trigonal WCo4Al [P-3m1] was studied in MACE-MPA-0 (machine-learned potential), where its minimum optical phonon frequency ω_min at the Γ point (imaginary modes negative) equals 62.94 cm-1.
Vanadium-site sodium (Na_V) in tetragonal lanthanum vanadate [I4_1/amd] (substituted fraction x = 1/6) was studied in r2SCAN+rVV10, where its total spin magnetic moment of the cell equals 2 μ_B and its largest local spin magnetic moment μ_spin equals 0.618 μ_B.
Within MS2, indium-site tin (SnIn) in orthorhombic SrMg5In2 [Immm] (substituted fraction x = 1/6) (remark: doubtful: it includes the strain energy of another functional's geometry) is found to have a substitution energy E_sub of -0.42 eV.
tetragonal V5Mo3 (110) [P4/mmm] (6.4 Å thin film) was studied in MACE-MPA-0 (machine-learned potential), where its surface energy γ equals 2.65 J/m^2.
tetragonal Pd9Sn2Bi [P4/mmm] was studied in optB86b-vdW, where its average DOS within approximately ±0.4 eV of the Fermi level equals 0.361 states/eV per atom.
rhombohedral CaMgAu4In2 (11-20) [R-3m] (11.9 Å thin film) was studied in r2SCAN, where its calculated band gap equals 0.00 eV.
Within r2SCAN, indium-site lead (PbIn) in β-W-type Nb3In (substituted fraction x = 1/8) is found to have a lattice constant a of 5.313 angstrom, an avg. dopant–NN distance (12 neighbors) of 2.992 angstrom and a ΔV/V (per-atom volumes) of 0.349 %.
Experiment gives WTe2 (1T', 6-layer polytype) a band gap of 0.06 eV (quantum spin Hall monolayer on bilayer graphene/6H-SiC, scanning tunneling spectroscopy). A two-dimensional (2D) nanosheet of 1T'-tungsten telluride [P2_1/m] (4L) was studied in HSE06+D3(BJ), where its calculated band gap equals 0.00 eV.
Vanadium-site tantalum (Ta_V) in orthorhombic lutetium orthovanadate [Cmcm] (substituted fraction x = 1/6) was studied in PBEsol, where its substitution energy E_sub equals -0.75 eV.
Within r2SCAN, a two-dimensional (2D) nanosheet of Y2CI2 is found to have a valence band maximum below the vacuum level of 5.37 eV.
orthorhombic W4Mo4Cr (001) [Fmmm] (13.2 Å thin film) was studied in PBEsol, where its average DOS within approximately ±0.2 eV of the Fermi level equals 0.789 states/eV per atom.
Within PBEsol, vanadium-site tantalum (Ta_V) in tetragonal V2Cr3 [I4/mmm] (substituted fraction x = 1/10) is found to have an average DOS within approximately ±0.4 eV of the Fermi level of 0.754 states/eV per atom.